rev-vdW-DF2 predicts that the reaction HCOOH* → HCO* + OH* on Mo(110) precovered with 1.7 (CH3)3CN per nm² (1.75 nm² cell) has a C-O bond length in the transition state (breaking bond) of 1.75 angstrom, an absolute value of the transition-state imaginary frequency, frozen slab of 353 cm⁻¹, a q_ads(TS), net Bader charge of -1.17 e and a zero-point vibrational energy correction to the forward reaction barrier of -0.07 eV.